Simulation summary

formula  symmetry  theory  average volume per atom [A^3/atom]
Li₁₁Ta₃O₉F₄  Cm  r2SCAN+rVV10  9.1